Computed values

an O vacancy near the interface of amorphous SiO2 on amorphous InGaZnO4 (model 2), 5.7 Å into the amorphous SiO2 from interface 2, at a site bonded to 2 Si by TASK (remark: one site in one model; the same calculation in HSE06 missed its lab check) => thermodynamic charge-state transition energy (+2/0) measured from the valence band top of amorphous InGaZnO$_{4}$ 1.92 eV
gas-phase reaction Cu(thd)2 → Cu(thd) + thd, thd: 2,2,6,6-tetramethyl-3,5-heptanedionato by ωB97M-V//PBE0-D3(BJ) (remark: not checked against measurements) => bond strength as the dissociation enthalpy at T = 298 K 313.9 kJ/mol, G(products) − G(reactants) at 298 K and 1 bar 246 kJ/mol, G(products) − G(reactants) at 500 K and 1 bar 197 kJ/mol, G(products) − G(reactants) at 700 K and 1 bar 149 kJ/mol
ZrO$_{2}$ in the monoclinic P21/c phase, Gd substituting on 12.5% of cation sites and F on 6.25% of anion sites, 0 GPa, Zr$_{28}$Gd$_{4}$O$_{60}$F$_{4}$ quasirandom supercell, single configuration by LDA (remark: not checked against measurements) => min(a$_{pc}$, b$_{pc}$, c$_{pc}$) 5.155 Å, intermediate edge length of the pseudocubic cell 5.205 Å, longest pseudocubic lattice constant 5.294 Å
amorphous indium-gallium oxide (1:1 In:Ga), In atom (bonded to 5 O; 3.04 Å from the defect) at interstitial H (charge +1; as a hydroxyl; nearest metals In at 2.7 Å, In at 2.7 Å, In at 2.9 Å, Ga at 2.9 Å and In at 3.0 Å) by LAK on r2SCAN geometries (remark: such values missed their lab check, which had only other elements; a learned potential made the glass) => indium-115 quadrupolar coupling C_Q 257 MHz
monoclinic Ga$_{2}$O$_{3}$, platinum atom occupying a gallium lattice site, octahedral Ga site, +1 charge state, free-carrier scattering neglected, defect concentration 1×10²⁰ cm⁻³ by r2SCAN + T-matrix and Boltzmann transport (remark: this method missed its lab check on dopants that give free carriers; the defect's scattering is probably a little low) => mode-averaged phonon-defect scattering rate at 1.5 THz with only the interatomic force constants (IFCs) perturbed 0.55 ns⁻¹, mode-averaged phonon-defect scattering rate at 2 THz with only the interatomic force constants (IFCs) perturbed 2.2 ns⁻¹, mode-averaged phonon-defect scattering rate at 3 THz with only the interatomic force constants (IFCs) perturbed 9.4 ns⁻¹, mode-averaged phonon-defect scattering rate at 4 THz with only the interatomic force constants (IFCs) perturbed 33 ns⁻¹, mode-averaged phonon-defect scattering rate at 6 THz with only the interatomic force constants (IFCs) perturbed 49 ns⁻¹
[Cu(C$_{3}$H$_{3}$NS)(H$_{2}$O)$_{5}$]²⁺(aq), octahedral, doublet, ligand bound by 1 ring N; ligand, in any protonation state: thiazole by B3LYP-D4/C-PCM with no outer waters => highest harmonic vibrational frequency 3840 cm^-1
gas-phase dissociative ionization e⁻ + GeMe3(OCH2CF3) → GeMe2(OCH2CF3)⁺ + CH3 + 2 e⁻ by ωB97M-V//ωB97X-D3(BJ) (remark: not checked against measurements) => 0 K thermochemical limit for the reaction 9.82 eV
H$_{2}$O + Si$_{2}$H$_{6}$ reaction yielding SiH$_{3}$(OH) + SiH$_{4}$ in water, purely implicit solvation in pure water, undissociated molecules at 1 M by LC-ωPBE-D3(BJ)/SMD//B3LYP-D4 (remark: checked against only a few measurements) => free energy of reaction ΔG$_{r}$ (T = 25 °C) -70.0 kJ/mol
amorphous In-Ga-Zn-O (In:Ga:Zn = 5:1:6), O atom (bonded to 4 In at 2.10 to 2.35 Å), undefected host, quenched structure no. 4 by HSE06 on r2SCAN geometries (remark: such values missed their lab check; a learned potential made the glass) => C_Q (e²qQ/h) of ¹⁷O 3.48 MHz
amorphous gallium-zinc oxide (1:1 Ga:Zn), Ga atom (bonded to 4 O; 3.76 Å from the defect) at an O vacancy holding one H (charge +1; as H on metal; the missing O was bonded to 2 Ga and 1 Zn; nearest metals Zn at 1.9 Å, Ga at 2.1 Å, Ga at 2.2 Å, Ga at 3.2 Å and Zn at 3.2 Å) by r2SCAN (remark: not checked against measurements; a learned potential made the glass; without the cell's charged background, about 0.2 eV higher per unit of positive charge; with the core hole its sign may differ) => initial-state Ga 1s core-level binding energy shift relative to the Ga average in the defect-free film 0.18 eV, initial-state chemical shift of the Ga 1s XPS binding energy from the same atom's defect-free value -0.17 eV
zircon-type HfSiO$_{4}$, boron atom occupying an oxygen lattice site, best-case growth conditions for incorporation, μ_B = -0.15 eV and μ_O = -4.37 eV with the elemental standard states as zero by r2SCAN with HSE06 band edges (remark: not checked against measurements) => ΔE$_{f}$(q = +3) with the Fermi energy at the VBM -6.28 eV, ΔE$_{f}$(q = +2) with the Fermi energy at the VBM -2.71 eV, ΔE$_{f}$(q = +1) with the Fermi energy at the VBM 1.17 eV, ΔE$_{f}$(q = 0) with the Fermi energy at the VBM 5.70 eV, ΔE$_{f}$(q = -1) with the Fermi energy at the VBM 10.25 eV, ΔE$_{f}$(q = -2) with the Fermi energy at the VBM 15.52 eV
β-Si$_{3}$N$_{4}$(0001) with 6.0 NH$_{2}$/nm² and 6.0 NH/nm², band of the N-H stretch of hydrogen-bonded NH2 bonded to two Si (the lower in wavenumber of 2 such; one mode per cell) at the reacting site before the step N-MoCl4* + NH3 → N-MoCl3(NH2)* + HCl (earlier: MoCl5 binds at N-H and loses Cl as HCl; one surface proton had also moved), A$_{cell}$ = 1.5 nm² by r2SCAN+rVV10 (remark: such values missed their lab check in r2SCAN+rVV10) => wave number (harmonic) 2914 cm^-1, harmonic frequency with H replaced by D 2130 cm^-1
a stack of Al2O3 on Ge(001), interface 1, the upper (001) face of Ge against Al2O3 by HISS (remark: one small model of the interface; the same calculation in HSE06 missed its lab check) => ΔE$_{v}$ (Ge VBM − a-Al$_{2}$O$_{3}$ VBM) 2.70 eV, conduction-band discontinuity ΔE$_{c}$, amorphous Al$_{2}$O$_{3}$ minus Ge 2.88 eV
hydroxylated α-Al2O3(0001), with 15.3 bridging OH per nm², ordered monolayer of the aminosilane C12H29NSi (O-H* + R-SiMe2(NMe2) → O-SiMe2R* + HNMe2, R = octyl), 2.04 molecules per nm², 2 per cell by optB88-vdW on rev-vdW-DF2 geometries (remark: this kind of calculation missed its lab check; such changes were mostly too negative) => ΔΦ (vacuum level shift, no band bending) 0.60 eV
gas-phase dissociative electron attachment e⁻ + AlMeCl2 → AlCl2⁻ + CH3 by r2SCAN-D4//ωB97X-D3(BJ) (remark: not checked against measurements) => 0 K thermochemical limit for the reaction 1.20 eV
Fe interstitial in a-SiO$_{2}$, charge state +3, E$_{F}$ at midgap, averaged over the lowest-energy site of each cell by DD-PBE0 on r2SCAN geometries (remark: not checked against measurements; a learned potential made the glass) => formation energy with μ_Fe set to the energy of an isolated Fe atom 2.18 eV
zinc-blende Si$_{0.5}$Ge$_{0.5}$, silicon–germanium divacancy (v$_{Si}$–v$_{Ge}$), an ordered alloy, charge -2, spin 1, about Cs symmetry, nucleus: Ge with 3 Si at 2.41 to 2.44 Å, 3.41 Å from the atom with the most spin by HSE06 (remark: the isotropic part lacks core polarization) => ⁷³Ge A-tensor principal component with the smallest absolute value -109 MHz, germanium-73 hyperfine tensor eigenvalue with the middle absolute value -110 MHz, germanium-73 hyperfine interaction along the principal axis of strongest coupling -126 MHz
Ge–Sn bond cleavage in GeH$_{3}$-SnH$_{3}$ (a cluster model of GeSn) by F⁻ in aqueous solution, 3 extra explicit H2O, [etchant] = 1 M, direct route, no adduct by B3LYP-D4/C-PCM (remark: this method missed its lab check) => Gibbs energy change at 25 °C on going from the structure at the foot of the ωB97M-V barrier to the one at its top 149.1 kJ/mol
interstitial H in amorphous In-Ga-Zn oxide (In:Ga:Zn = 4:2:3), charge +1, as a hydroxyl whose O is bonded to Zn at 2.10 Å, In at 2.16 Å, In at 2.25 Å, with the next O 1.73 Å from H by r2SCAN (remark: a learned potential made the glass; this method's wavenumbers just missed their lab check) => harmonic ν(O-H) 3206 cm^-1, length of the O–H bond 0.989 Å, Bader net charge on hydrogen 0.61 e
polar orthorhombic (Pca21) HfO2 with Al on 12.5% of the cation sites and compensating vacancies on 3.12% of the O sites, with the dopants filling adjacent cation planes in turn, normal to the polar phase's c axis, stress-free, Hf28Al4O62 cell, single domain, axis 1 the long one and 3 along the polarization as counted from fluorite by HSE06 (remark: not checked against measurements) => second-order elastic constant C11 238 GPa, second-order elastic constant C22 376 GPa, second-order elastic constant C33 375 GPa, second-order elastic constant C23 118 GPa, second-order elastic constant C13 51 GPa, second-order elastic constant C12 95 GPa
gas-phase reaction InMe2F → InMeF + Me by PBE0-D3(BJ) (remark: not checked against measurements) => bond strength as the dissociation enthalpy at T = 298 K 252.1 kJ/mol, ΔrS(298 K, 1 bar) 152 J/(mol K)
aqueous conversion of [Co(NH3)(OH)(H2O)4]⁺ (octahedral, quartet) to [Co(NH3)(OH)(H2O)2]⁺ (tetrahedral, quartet), atom balance closed with H2O(liq) by ωB97M-V/SMD//B3LYP-D4 with no outer waters (remark: not checked against measurements; a structure keeps a stray imaginary mode) => standard-state Gibbs free energy change (25 °C) 5.0 kJ/mol
amorphous In-Ga-Zn-O (In:Ga:Zn = 2:1:1), In atom (bonded to 4 O; 3.84 Å from the defect) at an O vacancy (charge 0; the missing O was bonded to 3 In; nearest metals In at 1.7 Å, In at 1.9 Å, In at 2.3 Å, In at 3.1 Å and Ga at 3.3 Å) by HSE06 on r2SCAN geometries (remark: such values missed their lab check, which had only other elements; a learned potential made the glass) => indium-115 quadrupolar coupling C_Q 168 MHz
indium gallium zinc oxide InGaZnO$_{4}$ (P2/m), osmium atom occupying a gallium lattice site, Ga and Zn ordered in rows, charge +3, spin 1, about Cs symmetry, nucleus: O with 1 Os at 1.76 Å and 2 Zn at 2.15 Å, 1.76 Å from the atom with the most spin by HSE06 => p-projected spin magnetization within the atom's PAW sphere 0.114 electrons